Computed values

## LiZnFeF6 [P321]
r²SCAN+U results
Vzz(Zn): 0.87 ×10²¹ V/m²
zinc electric field gradient (EFG) asymmetry parameter: 0.08
unsigned quadrupole coupling constant (QCC) of Zn: 2.58 MHz
highest ν_NQR(Zn): 0.772 MHz
Vzz(Fe): -1.19 ×10²¹ V/m²
iron electric field gradient (EFG) asymmetry parameter: 0.48

## AgAu3Zn2 [Cmmm]
DFT-r2SCAN results
Vzz(Ag): 2.45 ×10²¹ V/m²
silver electric field gradient (EFG) asymmetry parameter: 0.67
Vzz(Zn): -1.35 ×10²¹ V/m²
zinc electric field gradient (EFG) asymmetry parameter: 0.79
unsigned quadrupole coupling constant (QCC) of Zn: 3.99 MHz
highest ν_NQR(Zn): 1.09 MHz

## La2Cu2O5 [Pbam, No. 55]
DFT-r2SCAN results
Vzz(La): 13.2 ×10²¹ V/m²
lanthanum electric field gradient (EFG) asymmetry parameter: 0.28
unsigned quadrupole coupling constant (QCC) of La: 66.0 MHz
highest ν_NQR(La): 14.0 MHz
Vzz(Cu): -5.87 ×10²¹ V/m²
copper electric field gradient (EFG) asymmetry parameter: 0.18

## NbCr3Ga2C2 [P3m1, No. 156]
DFT-r2SCAN results
Vzz(Nb): 3.36 ×10²¹ V/m²
niobium electric field gradient (EFG) asymmetry parameter: 0.00
unsigned quadrupole coupling constant (QCC) of Nb: 26.0 MHz
highest ν_NQR(Nb): 4.34 MHz

## Rb2Rh3S4 [Fmmm, No. 69]
DFT-r2SCAN results
Vzz(Rb): -2.46 ×10²¹ V/m²
rubidium electric field gradient (EFG) asymmetry parameter: 0.06
unsigned quadrupole coupling constant (QCC) of Rb: 7.93 MHz
highest ν_NQR(Rb): 3.97 MHz
Vzz(S): -4.85 ×10²¹ V/m²
sulfur electric field gradient (EFG) asymmetry parameter: 0.07

## Cu3Zn3Ga [Cmmm]
DFT-r2SCAN results
Vzz(Ga): -5.00 ×10²¹ V/m²
gallium electric field gradient (EFG) asymmetry parameter: 0.84
unsigned quadrupole coupling constant (QCC) of Ga: 20.7 MHz
highest ν_NQR(Ga): 11.5 MHz

## BaCu2Ge3O9·H2O [Cmcm, No. 63]
r²SCAN+U results
Vzz(Ba): -11.9 ×10²¹ V/m²
barium electric field gradient (EFG) asymmetry parameter: 0.22
unsigned quadrupole coupling constant (QCC) of Ba: 68.1 MHz
highest ν_NQR(Ba): 34.3 MHz
Vzz(Cu): -12.7 ×10²¹ V/m²
copper electric field gradient (EFG) asymmetry parameter: 0.13

## Cs2Th(NO3)6 [P21/c]
DFT-r2SCAN results
Vzz(Cs): 2.96 ×10²¹ V/m²
cesium electric field gradient (EFG) asymmetry parameter: 0.82
unsigned quadrupole coupling constant (QCC) of Cs: 0.245 MHz
highest ν_NQR(Cs): 0.049 MHz
Vzz(Th): 8.52 ×10²¹ V/m²
thorium electric field gradient (EFG) asymmetry parameter: 0.62

## LiBaNpF8 [P1, No. 1]
r²SCAN+U results
Vzz(Li): 0.097 ×10²¹ V/m²
lithium electric field gradient (EFG) asymmetry parameter: 0.69
unsigned quadrupole coupling constant (QCC) of Li: 0.094 MHz
highest ν_NQR(Li): 0.050 MHz
Vzz(Ba): -7.26 ×10²¹ V/m²
barium electric field gradient (EFG) asymmetry parameter: 0.09

## Ag2Sc2GeO6 [C2/m, No. 12]
DFT-r2SCAN results
Vzz(Ge): -7.52 ×10²¹ V/m²
germanium electric field gradient (EFG) asymmetry parameter: 0.37
unsigned quadrupole coupling constant (QCC) of Ge: 35.6 MHz
highest ν_NQR(Ge): 5.87 MHz

## Nb3Mn2Al3 [Immm]
DFT-r2SCAN results
Vzz(Mn): -0.66 ×10²¹ V/m²
manganese electric field gradient (EFG) asymmetry parameter: 0.54
unsigned quadrupole coupling constant (QCC) of Mn: 5.28 MHz
highest ν_NQR(Mn): 1.51 MHz

## La3CrAl3Ge2 [P-62m, No. 189]
DFT-r2SCAN results
Vzz(Ge): -11.6 ×10²¹ V/m²
germanium electric field gradient (EFG) asymmetry parameter: 0.00
unsigned quadrupole coupling constant (QCC) of Ge: 55.0 MHz
highest ν_NQR(Ge): 9.16 MHz